First-principles data

surface formed by adsorbing HBr on bare MgO(100) at an areal density of 2.8 nm⁻², removal of one surface atom as MgBr2(g), cell area 1.41 nm²; RPBE//r2SCAN+rVV10 (remark: not checked against measurements; a rebuilt layer, which a real surface needn't reach; an upper bound); lowest removal energy found among the sites, with any ligands supplied by the surface 1.28 eV
CoSi2(111) with Si–Co–Si trilayer termination and 3.6 F atoms nm⁻² adsorbed on the initially clean surface, removal of one surface atom as SiF4(g), cell area 1.10 nm²; rev-vdW-DF2//r2SCAN+rVV10 (remark: not checked against measurements; an upper bound); lowest removal energy found among the sites, with any ligands supplied by the surface 1.43 eV
rearranged bare C54-TiSi2(001) carrying 0.6 adsorbed S per nm², removal of one surface atom as SiS(g), cell area 1.57 nm²; RPBE//r2SCAN+rVV10 (remark: not checked against measurements; a rebuilt layer, which a real surface needn't reach; an upper bound); lowest removal energy found among the sites, with any ligands supplied by the surface 3.40 eV
initially unpassivated 4H-SiC(11-20) with 11.2 nm⁻² adsorbed H, removal of one surface atom as CH4(g), cell area 1.07 nm²; rev-vdW-DF2//r2SCAN+rVV10 (remark: not checked against measurements; an upper bound); lowest removal energy found among the sites, with any ligands supplied by the surface 4.26 eV
rearranged form of fluorinated α-Al2O3(1-102), with terminal F and bridging F, after adsorbing 6.6 HF per nm², removal of one surface atom as H2O(g), cell area 1.22 nm²; r2SCAN+rVV10 (remark: not checked against measurements; a rebuilt layer, which a real surface needn't reach; an upper bound); lowest removal energy found among the sites, with any ligands supplied by the surface 2.10 eV
InP(110) surface carrying 1.4 adsorbed nitrogen atoms per nm², with no adsorbates beforehand, removal of one surface atom as In(g), cell area 1.47 nm²; RPBE//r2SCAN+rVV10 (remark: not checked against measurements; a rebuilt layer, which a real surface needn't reach; an upper bound; this coverage is unstable against its neighbours, or a lower structure was missed); lowest removal energy found among the sites, with any ligands supplied by the surface 2.12 eV
initially clean Rh(111) after adsorption of 4.0 Br atoms per nm², removal of one surface atom as RhBr3(g), cell area 0.75 nm²; r2SCAN+rVV10 (remark: not checked against measurements; an upper bound; its electronic state is in doubt; r2SCAN+rVV10's magnetism here may be an artefact); lowest removal energy found among the sites, with any ligands supplied by the surface 8.92 eV
aminated monoclinic HfO2(001), with 3.8 bridging NH2 and 3.8 bridging OH per nm², after adsorbing 5.7 HF per nm², removal of one surface atom as H2O(g), 1.05 nm² cell; RPBE//r2SCAN+rVV10 (remark: not checked against measurements; a rebuilt layer, which a real surface needn't reach; an upper bound; the starting surface has a lower form); lowest removal energy found among the sites, with any ligands supplied by the surface 0.89 eV
AlN(0001), with OH on three in four of the top Al atoms and H2O on the rest, after adsorbing 6.0 HF per nm², removal of one surface atom as NH3(g), 1.00 nm² cell; HSE06//r2SCAN+rVV10 (remark: not checked against measurements; a rebuilt layer, which a real surface needn't reach; an upper bound; the polar slab has an unscreened field; the starting surface has a lower form); lowest removal energy found among the sites, with any ligands supplied by the surface 0.50 eV
S-adsorbed NiSi(010) (14.2 atoms/nm² on the bare surface, Pnma setting with b shortest), removal of one surface atom as SiS(g), cell area 1.13 nm²; RPBE//r2SCAN+rVV10 (remark: not checked against measurements; a rebuilt layer, which a real surface needn't reach; an upper bound; the starting surface has a lower form); lowest removal energy found among the sites, with any ligands supplied by the surface 2.46 eV
Cl-substituted hexagonal La2O3(0001), initially bare, with 7.5 O per nm² each swapped for 2 Cl, removal of one surface atom as LaCl3(g), cell area 1.20 nm²; r2SCAN+rVV10 (remark: not checked against measurements; a rebuilt layer, which a real surface needn't reach; an upper bound); lowest removal energy found among the sites, with any ligands supplied by the surface 5.23 eV
ZrN(100) surface carrying 4.8 adsorbed sulfur atoms per nm², with no adsorbates beforehand, removal of one surface atom as Zr(g), cell area 0.84 nm²; r2SCAN+rVV10 (remark: not checked against measurements; a rebuilt layer, which a real surface needn't reach; an upper bound); lowest removal energy found among the sites, with any ligands supplied by the surface 8.59 eV
Ge(100) 2×1 with both atoms of every dimer bearing one H, and Br in place of 1.6 H per nm², removal of one surface atom as GeBr2(g), cell area 1.28 nm²; RPBE//r2SCAN+rVV10 (remark: not checked against measurements; an upper bound); lowest removal energy found among the sites, with any ligands supplied by the surface 3.26 eV
initially clean Cu(100) after adsorption of 23.7 F atoms per nm², removal of one surface atom as CuF(g), cell area 1.01 nm²; r2SCAN+rVV10 (remark: not checked against measurements; a rebuilt layer, which a real surface needn't reach; an upper bound); lowest removal energy found among the sites, with any ligands supplied by the surface 3.65 eV
initially bare monoclinic WO3(001), after adsorbing 1.8 HCl per nm², removal of one surface atom as WO2Cl2(g), 1.08 nm² cell; rev-vdW-DF2//r2SCAN+rVV10 (remark: not checked against measurements; an upper bound); lowest removal energy found among the sites, with any ligands supplied by the surface 3.80 eV
diamond(111), with one H on each top C atom, after adsorbing 1.1 HCl per nm², removal of one surface atom as CCl(g), 0.88 nm² cell; r2SCAN+rVV10 (remark: not checked against measurements; a rebuilt layer, which a real surface needn't reach; an upper bound); lowest removal energy found among the sites, with any ligands supplied by the surface 10.09 eV
initially clean Ta(110) after adsorption of 4.3 O atoms per nm², removal of one surface atom as TaO2(g), cell area 0.92 nm²; rev-vdW-DF2//r2SCAN+rVV10 (remark: not checked against measurements; an upper bound); lowest removal energy found among the sites, with any ligands supplied by the surface 9.35 eV
Ir(111), with a quarter layer of O in fcc hollows (2×2), after adsorbing 7.9 F per nm², removal of one surface atom as IrF4(g), 1.02 nm² cell; r2SCAN+rVV10 (remark: not checked against measurements; a rebuilt layer, which a real surface needn't reach; an upper bound); lowest removal energy found among the sites, with any ligands supplied by the surface 5.06 eV
Br-exchanged β-Si3N4(0001) (initially 6.0 OH and 6.0 NH per nm², 6.0 OH per nm² replaced by Br), removal of one surface atom as SiBr4(g), cell area 1.50 nm²; r2SCAN+rVV10 (remark: not checked against measurements; an upper bound; the starting surface has a lower form); lowest removal energy found among the sites, with any ligands supplied by the surface 8.33 eV
initially clean Nb(110) after adsorption of 13.0 F atoms per nm², removal of one surface atom as NbF5(g), cell area 0.92 nm²; RPBE//r2SCAN+rVV10 (remark: not checked against measurements; an upper bound); lowest removal energy found among the sites, with any ligands supplied by the surface 5.32 eV
initially bare Au(100), after adsorbing 23.8 F per nm², removal of one surface atom as AuF2(g), 1.34 nm² cell; RPBE//r2SCAN+rVV10 (remark: not checked against measurements; a rebuilt layer, which a real surface needn't reach; an upper bound); lowest removal energy found among the sites, with any ligands supplied by the surface 1.34 eV
chlorine-modified α-quartz SiO2(0001), obtained from the bare siloxane-terminated surface by replacing 7.0 O/nm² with 2 Cl apiece, removal of one surface atom as SiCl4(g), cell area 1.44 nm²; r2SCAN+rVV10 (remark: not checked against measurements; a rebuilt layer, which a real surface needn't reach; an upper bound); lowest removal energy found among the sites, with any ligands supplied by the surface 0.37 eV
initially bare In0.5Ga0.5As(110), after adsorbing 1.4 Cl per nm², removal of one surface atom as In(g), 1.46 nm² cell; RPBE//r2SCAN+rVV10 (remark: not checked against measurements; a rebuilt layer, which a real surface needn't reach; an upper bound; the alloy is an ordered stand-in); lowest removal energy found among the sites, with any ligands supplied by the surface 3.79 eV
initially bare GaAs(110), after adsorbing 2.2 HCl per nm², removal of one surface atom as GaCl3(g), 1.35 nm² cell; RPBE//r2SCAN+rVV10 (remark: not checked against measurements; an upper bound); lowest removal energy found among the sites, with any ligands supplied by the surface 1.76 eV